Calculated properties

With r²SCAN, we obtain for monoclinic Na5AmO6 (C2/m, no. 12) an Am 6d electron count per atom (filled states) of 1.7, a mean energy of the filled americium 6d states measured from the valence band edge of -3.67 eV, an Am 5f electron count per atom (filled states) of 5.9, a mean energy of the filled americium 5f states measured from the valence band edge of -1.66 eV, an O 2p electron count per atom (filled states) of 4.8 and a mean energy of the filled oxygen 2p states measured from the valence band edge of -2.37 eV.

With r2SCAN+rVV10, we obtain for K4Ta2S11 (P-1) a second-order elastic constant C45 of 0.3 GPa, a second-order elastic constant C46 of -1.5 GPa and a second-order elastic constant C56 of 0.3 GPa.

Calculations on monoclinic Sr2ZnReO6 (P21/c, no. 14) with r²SCAN yield a total magnetic moment per atom of 0.10 Bohr magnetons per atom.

Calculations on cubic CaScRh4 (F-43m, no. 216) with r²SCAN yield an unscreened Drude ħω_p of 4.66 eV, an energy of the lowest-lying plasmon of 9.91 eV, a Q_LSP (−ε′/ε″) at 633 nm of 0.61, a total solar absorptance of an opaque surface of 31 %, a daylight transmission at 10 nm thickness of 17 % and a mean imaginary part of the interband dielectric function from 800 to 2500 nm of 55.

With r2SCAN shifted to the HSE06 gap, we obtain for Li6NI3 (I4/m) a refractive index for 589 nm light polarised normal to the c axis of 2.06 and a refractive index at 589 nm for light polarized along c of 2.07.

With r2SCAN+U shifted to the HSE06 gap, we obtain for orthorhombic Sr9Cr5O18 (Cmc21, no. 36) a refractive index along the a axis at 589 nm of 2.13, a refractive index along the b axis at 589 nm of 2.11 and a refractive index at 589 nm for light polarized along c of 2.10.

With r2SCAN+rVV10, we obtain for monoclinic C7H15F6N2O2P (P21, no. 4) a minimum hydrogen–oxygen bond distance d_min of 0.97 angstrom, a minimum hydrogen–nitrogen bond distance d_min of 1.02 angstrom, a minimum carbon–hydrogen bond distance d_min of 1.09 angstrom, a minimum carbon–nitrogen bond distance d_min of 1.27 angstrom, a minimum carbon–oxygen bond distance d_min of 1.34 angstrom and a minimum phosphorus–fluorine bond distance d_min of 1.60 angstrom.

Calculations on MgCu4Ga (F-43m) with r²SCAN yield a bulk modulus K of 118 GPa.

With r²SCAN, we obtain for rhombohedral Cs4RbF6 (R-3c, no. 167) a Vzz(Rb) of -0.39 ×10²¹ V/m², a rubidium electric field gradient (EFG) asymmetry parameter of 0.00, a magnitude of CQ(Rb) of 1.25 MHz, a max. NQR freq. (Rb) of 0.624 MHz, a Vzz(F) of 7.55 ×10²¹ V/m² and a fluorine electric field gradient (EFG) asymmetry parameter of 0.13.

With r²SCAN, we obtain for orthorhombic MgZr3Al (Cmcm, no. 63) a Zr 4d electron count per atom (filled states) of 3.2, a barycentre of the filled part of the Zr 4d band referenced to the Fermi energy of -1.40 eV, an Al 3p electron count per atom (filled states) of 2.5 and a barycentre of the filled part of the Al 3p band referenced to the Fermi energy of -2.25 eV.

Calculations on tetragonal K2TlCd2F7 (I4/mmm, no. 139) with r²SCAN yield a hole eff. mass (ab plane) of 1.4 m_0.

Calculations on tetragonal Ca5Zn4Ge (P4/mmm, no. 123) with r²SCAN yield a modulus of rigidity of 23.6 GPa, an E-modulus of 59.0 GPa, a Poisson's ratio ν of 0.25, a density of 3.67 g/cc, a bulk modulus under hydrostatic loading of 38.9 GPa and a universal anisotropy of 1.3.

With r2SCAN+rVV10, we obtain for triclinic C9H16O4 (P-1, no. 2) a band-gap shift per unit pressure of -19.5 meV/GPa, a computed ∂Eg/∂(ln V) of 0.26 eV, a computed direct-gap volume deformation potential aV of 0.44 eV and a bulk modulus under hydrostatic loading of 13.5 GPa.

Calculations on tetragonal MgIn5Sn (P4/mmm, no. 123) with r²SCAN yield a DOS at the Fermi level (SOC included) of 0.41 per eV per atom.

With r²SCAN, we obtain for orthorhombic Mg3NiIr2 (Cmmm, no. 65) a computed SOC-corrected band gap of 0.00 eV.

Calculations on tetragonal SrPtZn6 (P4/mmm, no. 123) with r²SCAN yield an interband imaginary permittivity ε″ at 0.5 eV of 86, an interband imaginary permittivity ε″ at 0.75 eV of 48, an interband imaginary permittivity ε″ at 1 eV of 44, an interband imaginary permittivity ε″ at 1.25 eV of 34, an interband imaginary permittivity ε″ at 1.5 eV of 27 and an interband imaginary permittivity ε″ at 2 eV of 13.

With r2SCAN+U shifted to the HSE06 gap, we obtain for AgMnO2 (C2/m) a computed absorption onset energy minus bandgap of 0.27 eV, an absorption threshold for vertical transitions at α = 10 μm⁻¹ of 2.96 eV, a direct-transition absorption coefficient α(589 nm) of 0.00 per μm and an ideal solar cell efficiency for a 0.5 μm thick absorber with direct absorption only of 8.0 %.

Calculations on orthorhombic Ba2AgAu (Pmc21, no. 26) with r²SCAN yield a bulk modulus K of 29 GPa.

Calculations on monoclinic CsNpSnSe3 (P21/m, no. 11) with r2SCAN+rVV10 yield a mean atoms-in-molecules (AIM) charge on Cs of 0.80 e, a mean atoms-in-molecules (AIM) charge on Np of 1.78 e, a mean atoms-in-molecules (AIM) charge on Sn of 0.72 e and a mean atoms-in-molecules (AIM) charge on Se of -1.10 e.

Calculations on orthorhombic ZrBeCd (Cmcm, no. 63) with r²SCAN yield an average atomic basin volume of zirconium from Bader analysis of 16.5 Å^3, an average atomic basin volume of beryllium from Bader analysis of 8.8 Å^3 and an average atomic basin volume of cadmium from Bader analysis of 24.1 Å^3.

With r²SCAN, we obtain for Ba3CaB24 (P4/mmm) a nearest-neighbour spacing d(B–B) of 1.67 angstrom, a minimum calcium–boron bond distance d_min of 3.08 angstrom and a minimum barium–boron bond distance d_min of 3.12 angstrom.

Calculations on YAgSi (Pnma) with r²SCAN yield a ΔEf of -0.62 eV per atom.

Calculations on orthorhombic Sc3TaN4 (Cmmm, no. 65) with r²SCAN yield an interband imaginary permittivity ε″ at 3 eV of 2.7 and an interband imaginary permittivity ε″ at 5 eV of 5.2.

With r2SCAN+U, we obtain for tetragonal CrV2O4 (I41/a, no. 88) a modulus of rigidity of 75.6 GPa, an E-modulus of 195 GPa, a Poisson's ratio ν of 0.29, a density of 4.85 g/cc, a bulk modulus under hydrostatic loading of 143 GPa and a universal anisotropy of 0.55.

With r²SCAN, we obtain for tetragonal BaLa2FeS5 (I4/mcm, no. 140) a Ba 5p electron count per atom (filled states) of 6.0, a mean energy of the filled barium 5p states measured from the valence band edge of -13.62 eV, a La 5d electron count per atom (filled states) of 1.8, a La 4f electron count per atom (filled states) of 0.2, a mean energy of the filled lanthanum 4f states measured from the valence band edge of -2.60 eV and a Fe 3d electron count per atom (filled states) of 6.3.

With r²SCAN, we obtain for HfTaMo (Amm2) a ΔEf of -0.09 eV per atom.

With r²SCAN, we obtain for Cu7S4 (Pnma) an unscreened Drude ħω_p of 1.84 eV, an unscreened plasma energy (minimum over polarisation directions) of 1.09 eV, an energy of the lowest-lying plasmon of 18.72 eV, a total solar absorptance of an opaque surface of 71 %, a daylight transmission at 10 nm thickness of 58 % and a hyperbolic window width of 0.00 eV.

Calculations on Sc2Mo4Ga3C3 (C2/c) with r²SCAN yield a ΔEf of -0.45 eV per atom.

Calculations on C7H6N4Zn (C2/c) with r2SCAN+rVV10 yield an average atomic basin volume of zinc from Bader analysis of 12.0 Å^3, an average atomic basin volume of carbon from Bader analysis of 10.5 Å^3, an average atomic basin volume of nitrogen from Bader analysis of 13.0 Å^3 and an average atomic basin volume of hydrogen from Bader analysis of 7.1 Å^3.

With r²SCAN, we obtain for hexagonal Sr5Ga5Bi (P-6m2, no. 187) an interband imaginary permittivity ε″ at 3 eV of 13 and an interband imaginary permittivity ε″ at 5 eV of 5.9.

With r²SCAN, we obtain for tetragonal Sr2PtGa3Al4 (P-4m2, no. 115) a ρ × λ (worst axis) of 53.5 ×10⁻¹⁶ Ω m².

Calculations on monoclinic Y4SiPSe2 (P2/m, no. 10) with r²SCAN yield a modulus of rigidity of 53.6 GPa, an E-modulus of 131 GPa, a Poisson's ratio ν of 0.22, a density of 4.92 g/cc, a bulk modulus under hydrostatic loading of 78.8 GPa and a universal anisotropy of 0.50.